Computed values

According to TM, Mg4La4Bi3SbO2 (Amm2) has an average DOS within approximately ±0.4 eV of the Fermi level of 0.455 states/eV per atom.
At the GGA-PBEsol level, Bi substituting for Cu in CuAl2O4 (copper aluminate) (Fd-3m) (1 in 4) shows a length of lattice vector a of 8.234 angstrom, a ⟨d⟩ from the doped site to its 4 NNs of 2.140 angstrom and a relative change in mean atomic volume of 5.847 %.
According to HSE, AuBrCa2O2(11-20) surface (R-3m) (5.7 Å film) has a ⟨d_NN⟩ of 2.213 angstrom, a film thickness measured between the outermost atomic centers of 4.476 angstrom and a minimum distance between any two atoms of 1.998 angstrom.
At the r²SCAN level, NbV4W5(110) surface (P4/mmm) (4.4 Å film) shows a γ_surf of 3.1 J/m^2.